Simulation summary

triclinic Cu8FeGa7O16 (copper iron gallium oxide) (space group P1, triclinic) was studied in r2SCAN, where its E_form equals -1.32 eV/atom. Within r2SCAN+rVV10, tetragonal Ba-Cu-Al compound BaCu4Al8 (space group I4/mmm, tetragonal) is found to have a magnetization M of 0.00 μB/atom. trigonal Fe-Ga compound Fe2Ga3 (space group P-3m1, trigonal) (double counting: fixed, kelvin: 600) was studied in r2SCAN+DMFT at 600 K with a fixed double counting, paramagnetic, where its charge gap of the paramagnetic DMFT solution equals 0.0 eV. Y4CuTe (space group Pnma) was studied in r2SCAN+rVV10, where its theoretical density equals 5.73 g/cc, its formation energy with respect to competing phases equals 32 meV per atom, its atomisation energy per atom equals 4.59 eV/atom and its N(E_F) equals 0.77 per eV per atom. Within PBEsol, the (11-21) facet of hexagonal C40 TiSi2 is found to have a γ_surf of 1.94 J/m2. hexagonal Y3SiN2 (space group P63/mmc, hexagonal) was studied in r2SCAN, where its bulk modulus B equals 127 GPa. Within r2SCANh, triclinic YGa31O48 (yttrium gallium oxide) (space group P1, triclinic) is found to have a magnetization M of 0.00 μB/atom. AgNO2 (space group Imm2) was studied in r2SCAN+rVV10, where its magnetization M equals 0.00 μB/atom.